First-principles data

compound & space group & case & theory & remark & B 1s binding-energy shift from the defect-free crystal in the initial-state approximation (average of 2 atoms 2.1 Å from the defect center) [eV] & B 1s binding-energy shift from the defect-free crystal in the initial-state approximation (average of 4 atoms 2.9 Å from the defect center) [eV] & initial-state B 1s core-level binding energy shift relative to the pristine crystal for an atom 3.8 Å from the defect center [eV] \\
\hline
boron nitride (BN) & F-43m, #216 & C_{B}–C_{B}, defect charge of 0 & r2SCAN & such values missed their lab check, which had only other elements & 0.42 & 0.38 & -0.56 \\